RPBE//r2SCAN+rVV10 predicts that the reaction C3H8(g) → CH(CH3)2* + H* (dissociative adsorption; CH(CH3)2 goes to the Al atom and H to the N atom) at two bonded surface atoms (bare Al and bare N) on AlN(10-10) clean surface (in-plane supercell area 1.23 nm²) (remark: r2SCAN+rVV10 missed its lab check on barriers) has an activation barrier (from the adsorbed state) of 0.92 eV, a transition-state energy (relative to the separated reactants) of 1.04 eV, a reverse barrier of 1.75 eV and an overall barrier (largest rise from any state to a later one) of 1.04 eV.
rev-vdW-DF2//r2SCAN+rVV10 predicts that the reaction O-SiHCl2* + H2O → O-SiHCl(OH)* + HCl (co-reactant's ligand exchange; following O-H* + SiHCl3 → O-SiHCl2* + HCl; the grafted Si is bonded to one O of the surface) on hydroxylated Al2O3(0001) of the α phase, with 15.3 bridging OH groups per nm² (A_cell = 1.37 nm²) (remark: r2SCAN+rVV10 missed its lab check on barriers) has an activation barrier (from the adsorbed state) of 0.51 eV, a transition-state energy (relative to the separated reactants) of -0.14 eV, a reverse barrier (from an intermediate) of 0.54 eV and an overall barrier (largest rise from any state to a later one, desorption included) of 0.57 eV.
PBE0-D3(BJ) on r2SCAN+rVV10 geometries gives the reaction Si-O + H2S → Si-SH + H-O of one molecule with one Si-O bond in non-crystalline La2Si2O7 (at one typical bond) (remark: barely checked against measurements; a learned potential made the glass; probably about 0.2 eV too low, to judge by coupled cluster on molecules; the search is unsure in glasses with a metal; many such bonds gave no path; a higher saddle may lie on the way; includes the molecule's move from another atom, where it may react more easily) an activation barrier (from the molecule's lowest state beside the bond) of 1.06 eV.
rev-vdW-DF2//r2SCAN+rVV10 gives the etch step (*O)3SiF + HCl(g) → (*O)2SiClF + *OH (HCl breaking the Si-O back bond) on α-quartz SiO2(10-10) with 7.6 vicinal silanols per nm² (1.31 nm² cell) (remark: r2SCAN+rVV10 missed its lab check on barriers) an activation barrier (from the adsorbed state) of 2.03 eV, a transition-state energy (relative to the separated reactants) of 1.54 eV and a reverse barrier of 1.33 eV.
HSE06-D3(BJ)//r2SCAN+rVV10 predicts that the reaction CH3* + H* → CH4(g) (recombinative desorption) at two bonded surface atoms (Ga-CH3 and As-H) on otherwise clean GaAs(110) under −3.0% in-plane strain (in-plane supercell area 1.27 nm²) (remark: r2SCAN+rVV10 missed its lab check on barriers; a higher saddle may lie on the way) has an activation barrier of 1.56 eV and a reverse barrier (from the adsorbed products) of 1.94 eV.
r2SCAN+rVV10 gives the reaction O-H* + Zr(NMe2)4 → O-Zr(NMe2)3* + HNMe2 (first ligand exchange) on hydroxylated bixbyite In2O3(111) surface with a bridging OH density of 3.4 nm⁻² (in-plane supercell area 1.78 nm²) (remark: this method missed its lab check on barriers; a barrierless path may exist) an activation barrier (from the adsorbed state) of 0.06 eV, a transition-state energy (relative to the separated reactants) of -2.22 eV, a reverse barrier (from the adsorbed products) of 0.50 eV and an overall barrier (largest rise from any state to a later one, desorption included) of 0.77 eV.
RPBE//r2SCAN+rVV10 predicts that the reaction O-Sn(OMe)3* + H2O → O-Sn(OH)(OMe)2* + MeOH (co-reactant's ligand exchange; following O-H* + Sn(OMe)4 → O-Sn(OMe)3* + MeOH; the grafted Sn is bonded to two O and one OH of the surface) on β-Ga2O3(010), hydroxylated, terminal OH 5.8 nm⁻², bridging OH 5.8 nm⁻² (in-plane supercell area 1.37 nm²) (remark: r2SCAN+rVV10 missed its lab check on barriers) has an activation barrier (from the adsorbed state) of 1.15 eV, a transition-state energy (relative to the separated reactants) of 0.89 eV and a reverse barrier (from the adsorbed products) of 1.17 eV.
r2SCAN+rVV10 predicts that the etch step *Ga + *NH2 + HCl(g) → *Ga-Cl + NH3(g) (HCl turning NH2 into NH3) on GaN(0001) with 75% of the surface Ga atoms terminated by NH2 and 25% by NH3 (1.05 nm² slab cell) (remark: not checked against measurements; a higher saddle may lie on the way; the polar slab has an unscreened field; the saddle covers only a later part of the step; the saddle may be that of another motion) has an activation barrier (from the start of the path) of 1.18 eV and a transition-state energy (relative to the separated reactants) of 0.29 eV.
RPBE//r2SCAN+rVV10 gives the ligand transfer O* + CH3COCl → O-CO(CH3)* + Cl*, which hands Cl to a top Mg atom (originally bonded to 5 O) on bare MgO(100) (1.41 nm² cell) (remark: not checked against measurements) an activation barrier (from the adsorbed state) of 0.30 eV, a transition-state energy (relative to the separated reactants) of 0.57 eV, a reverse barrier of 1.02 eV and an overall barrier (largest rise from any state to a later one) of 0.57 eV.
r2SCAN+rVV10 predicts that the etch step *HfCl + HCl(g) → *HfCl-Cl + H (on 1 O), where Cl is shared with Hf (HCl splitting its H-Cl bond; once the site has reacted with 1 HCl) on bare monoclinic HfO2(001) (1.06 nm² cell) (remark: not checked against measurements; the surface is metastable, as it has a lower form) has an activation barrier (from the adsorbed state) of 0.05 eV, a transition-state energy (relative to the separated reactants) of -0.25 eV, a reverse barrier of 0.87 eV and an overall barrier (largest rise from any state to a later one) of 0.05 eV.
r2SCAN+rVV10 predicts that the etch step (*Si)2SiF2 + Br2(g) → (*Si)SiBrF2 + *SiBr (Br2 breaking the Si-Si back bond; once the site has reacted with 1 F2) on Si(111), with one F on each top Si atom (1.15 nm² cell) (remark: this method missed its lab check on barriers; a lower path may exist; an adsorbed atom starts beneath the surface) has an activation barrier (from the adsorbed state) of 0.64 eV, a transition-state energy (relative to the separated reactants) of 0.42 eV and an overall barrier (largest rise from any state to a later one) of 0.64 eV.
RPBE//r2SCAN+rVV10 gives the ligand transfer F* + Si(CH3)4 → CH3* + SiF(CH3)3, which hands CH3 to a top Y atom (originally bonded to 8 F) on YF3(010) facet (1.66 nm² slab cell) (remark: r2SCAN+rVV10 missed its lab check on barriers) an activation barrier (from the adsorbed state) of 2.66 eV, a transition-state energy (relative to the separated reactants) of 3.12 eV, a reverse barrier (from the adsorbed products) of 1.43 eV and an overall barrier (largest rise from any state to a later one, desorption included) of 3.12 eV.
r2SCAN+rVV10 gives the etch step (*N)(*O)2Si(NH2) + HCl(g) → (*N)(*O)2SiCl + NH3(g) (HCl replacing NH2) on amorphous Si2N2O terminated with 1.7 NH2, 3.4 OH and 3.4 NH groups per nm² (1.18 nm² slab cell, reaction at the Si with starting bonds of 1.63 and 1.64 Å to O and 1.71 and 1.72 Å to N, of which the 1.71 Å one is cleaved) (remark: this method missed its lab check on barriers; a higher saddle may lie on the way; a proton is already shared or passed in the adsorbed state; its edge-sharing tetrahedra may be unusually reactive; one patch of a glass that a learned potential made; one site of one small amorphous model; the saddle covers only a later part of the step; the surface is metastable, as it has a lower form) an activation barrier (from the adsorbed state) of 0.68 eV.
r2SCAN on r2SCAN+rVV10 geometries gives the reaction B-O + HBr → B-Br + H-O of one molecule with one B-O bond in borophosphosilicate glass with a 3:2:14 molar ratio of boron to phosphorus to silicon (model composition Si28B6P4O75) (via the lowest-energy TS located among the bonds studied) (remark: barely checked against measurements; the glass is a bond-switching model; probably about 0.2 eV too low, to judge by coupled cluster on molecules; the attacked bond doesn't fully break) an activation barrier (from the molecule's lowest state beside the bond) of 1.07 eV.
rev-vdW-DF2 on r2SCAN+rVV10 geometries predicts that the reaction Na-O + NH3 → Na-NH2 + H-O of one molecule with one Na-O bond in non-crystalline Na2Si2O5 (at a representative 2.28 Å Na–O bond, with the attacked Na coordinated by 5 O, and the leaving O by 1 Si and 3 Na at 86°, 99° and 134° to that bond) (remark: barely checked against measurements; a learned potential made the glass; other bonds change too; probably about 0.2 eV too low, to judge by coupled cluster on molecules; the search is unsure in glasses with a metal; includes the molecule's move from another atom, where it may react more easily) has an activation barrier (from the molecule's lowest state beside the bond) of 1.55 eV.
r2SCAN+rVV10 predicts that the reaction SiH2* → SiH* + H* (further dissociation; following SiH4 → SiH3* + H* and then SiH3* → SiH2* + H*; the grafted Si is bonded to three Cu of the surface) on bare Cu(111) surface (in-plane supercell area 0.88 nm²) (remark: not checked against measurements) has an activation barrier of 0.18 eV and a reverse barrier of 0.21 eV.
rev-vdW-DF2//r2SCAN+rVV10 predicts that the etch step Br2(g) → Br (on a further Ge) + Br (on a further Ge), with the surface's Ge-Ge and Ge-Ge parted, and Ge-F formed, and Ge-F parted (the first reaction of Br2 near the Ge-Ge back bond of (*Ge)GeF3; once the site has reacted with 2 F2) on Ge(111) capped by a monolayer of F, one on each topmost Ge (1.25 nm² slab cell) (remark: r2SCAN+rVV10 missed its lab check on barriers; an adsorbed atom starts beneath the surface; another bond may react more easily) has an activation barrier (from the adsorbed state) of 0.75 eV, a transition-state energy (relative to the separated reactants) of 0.51 eV, a reverse barrier of 1.32 eV and an overall barrier (largest rise from any state to a later one) of 0.75 eV.
rev-vdW-DF2//r2SCAN+rVV10 gives the etch step (*N)3Si(NH2) + HCl(g) → (*N)3SiCl + NH3(g) (HCl replacing NH2) on β-Si3N4(10-10) with 4.5 NH2 and 4.5 NH per nm² (1.32 nm² cell) (remark: r2SCAN+rVV10 missed its lab check on barriers; a higher saddle may lie on the way; a lower path may exist; a proton is already shared or passed in the adsorbed state; the saddle covers only a later part of the step) an activation barrier (from the adsorbed state) of 1.28 eV.
r2SCAN+rVV10 gives the ligand transfer F* + SiCl3(CH3) → Cl* + SiFCl2(CH3), which hands Cl to a top Li atom (originally bonded to 5 F) on LiF(100) facet (1.18 nm² slab cell) (remark: this method missed its lab check on barriers; a lower path may exist) an activation barrier (from the adsorbed state) of 0.95 eV, a transition-state energy (relative to the separated reactants) of 0.55 eV and a reverse barrier (from an intermediate) of 0.08 eV.
r2SCAN+rVV10 predicts that the ligand transfer F* + Si(CH3)4 → CH3* + SiF(CH3)3, which hands CH3 to a top Zr atom (originally bonded to 6 F) on amorphous ZrF4 (1.39 nm² cell) (remark: this method missed its lab check on barriers; one site of one small amorphous model) has an activation barrier (from the adsorbed state) of 1.56 eV, a transition-state energy (relative to the separated reactants) of 1.08 eV, a reverse barrier (from the adsorbed products) of 1.26 eV and an overall barrier (largest rise from any state to a later one, desorption included) of 1.56 eV.
HSE06-D3(BJ)//r2SCAN+rVV10 predicts that the reaction ZnEt* → Zn* + Et* (further dissociation; following ZnEt2 → ZnEt* + Et*; the grafted Zn is bonded to one O of the surface) on bare (-111) surface of monoclinic ZrO2 (in-plane supercell area 1.33 nm²) (remark: not checked against measurements; the saddle may be that of another motion) has an activation barrier of 2.09 eV, a reverse barrier of -0.01 eV and an overall barrier (largest rise from any state to a later one) of 2.10 eV.
r2SCAN+rVV10 predicts that the reaction NH2(g) + H* → NH3(g) (abstraction by a radical) at a surface C atom on diamond(110):H (in-plane supercell area 1.07 nm²) (remark: this method missed its lab check on barriers) has an activation barrier (from the adsorbed state) of 0.10 eV, a transition-state energy (relative to the separated reactants) of -0.10 eV, a reverse barrier (from the adsorbed products) of 0.76 eV and an overall barrier (largest rise from any state to a later one, desorption included) of 0.24 eV.
HSE06-D3(BJ)//r2SCAN+rVV10 with a ωB97M-V cluster correction gives the reaction Si3H8(g) → Si2H5* + SiH3* (dissociative adsorption; Si2H5 goes to the Ge atom and SiH3 to the Sn atom) at the two atoms of one dimer (bare Ge and bare Sn) on otherwise hydrogen-terminated Ge(001) 2x1 surface (in-plane supercell area 2.56 nm²) (remark: r2SCAN+rVV10 missed its lab check on barriers; one fragment hasn't reached its own site) an activation barrier (from the adsorbed state) of 0.34 eV, a transition-state energy (relative to the separated reactants) of -0.38 eV and an overall barrier (largest rise from any state to a later one) of 0.34 eV.
r2SCAN+rVV10 predicts that the reaction AlMe2(OiPr) → AlMe(OiPr)* + Me* (dissociative adsorption) on bare Al(111) surface (in-plane supercell area 1.10 nm²) (remark: this method missed its lab check on barriers) has an activation barrier (from the adsorbed state) of 0.65 eV, a transition-state energy (relative to the separated reactants) of -0.96 eV and a reverse barrier of 0.11 eV.